Calculated properties

Calculations on NpTe3Tl2 (C2/m, monoclinic) with r²SCAN+rVV10 yield a ΔE to next VB (same spin) of 0.35 eV.

Calculations on LTO Nd2NiO4 with r²SCAN+U yield a ΔE to next VB (same spin) of 0.83 eV.

Calculations on scheelite CrHoO4 with r²SCAN+U yield a ΔE to next VB (same spin) of 1.45 eV.

Calculations on AcFeHfO5 (C2/c) with r²SCAN+U yield a ΔE to next VB (same spin) of 0.00 eV.